trigonal ordered Mo₀.₅W₀.₅Sb [P-3m1], lattice parameters set to CrWSb₂ values; DFT (PBEsol); magnetic moment 0.0 μB per atom
SnSi3 [R-3m]; revTPSS; volume 25 Å³ per atom
orthorhombic Nb₂PtPdSi₂ [Pmn2₁], +2% equibiaxial strain in (001); PET-OMat-S (machine-learned potential); energy relative to the unstrained cell 12.41 meV/atom; mean in-plane stress, positive in tension 6.279 GPa
trigonal RhCo₂Ag [P3m1]; DFT (PBEsol); magnetic moment 1.0 μB per atom